Computed values

* BaCu<sub>2</sub>InS<sub>4</sub> (I-42m): DFT-r2SCAN plasma frequency 1.72 eV, rms Fermi velocity 2.76 ×10⁵ m/s, resistivity times mean free path 49.9 ×10⁻¹⁶ Ω m², lowest plasma frequency 1.05 eV, highest plasma frequency 1.98 eV, resistivity times mean free path along best axis 39.7 ×10⁻¹⁶ Ω m²
* Ti<sub>2</sub>MoZn (P4/mmm): DFT-r2SCAN plasma frequency 4.52 eV, rms Fermi velocity 3.55 ×10⁵ m/s, resistivity times mean free path 9.12 ×10⁻¹⁶ Ω m², lowest plasma frequency 3.96 eV, highest plasma frequency 5.46 eV, resistivity times mean free path along best axis 6.31 ×10⁻¹⁶ Ω m²